First-principles data

Compound, System, Functional, Remark, Smallest-magnitude principal value of the ²⁹Si hyperfine tensor [MHz], Intermediate-magnitude principal value of the ²⁹Si hyperfine tensor [MHz], Largest-magnitude principal component of A(²⁹Si) [MHz]
Si-I, "rhodium substitutional (Rh_Si), charge 0, spin 1/2, about C3v symmetry, nucleus: Si with 4 Si at 2.35 to 2.36 Å, 3.79 Å from the atom with the most spin, mean of 3 alike", HSE06, sensitive to the k-mesh; the isotropic part lacks core polarization, -19.2, -19.8, -30.1